Calculated properties

| crystal | symmetry | system | method | remark | total magnetization of the cell [μB] | max. atomic spin moment ms [μB] |
|---|---|---|---|---|---|---|
| tetragonal Rb2Hf2O5 | #123 | neutral Rb vacancy (20-fold site), supercell of 36 atoms | PBEsol | doubtful: the moment doesn't fit the electron count, so bands are partly filled on this k-mesh | 0.557 | 0.035 |
| BaB2S4 | Cc | neutral B-on-S antisite (site 1 of 4), 28-atom cell | PBEsol | - | 1 | 0.250 |